[r2SCAN meta-GGA] orthorhombic GeSb4Te6I2 in C2221: bulk modulus = 20 GPa
[r2SCAN meta-GGA] monoclinic Gd3ScO6 in P21/c: bulk modulus = 157 GPa
[r2SCAN meta-GGA] orthorhombic LuScAl2O6 in Pmn21: bulk modulus = 225 GPa
[r2SCAN+rVV10] TiWO4 in C2/m: bulk modulus = 241 GPa
[r2SCAN meta-GGA] HfTaN in P4/nmm: bulk modulus = 236 GPa
[r2SCAN meta-GGA] hexagonal TiNi3 in P63/mmc: bulk modulus = 214 GPa
[r2SCAN meta-GGA] orthorhombic Sc4TiO8 in Amm2: bulk modulus = 159 GPa
[r2SCAN meta-GGA] tetragonal Li4CuZnSi2 in P-4m2: bulk modulus = 67 GPa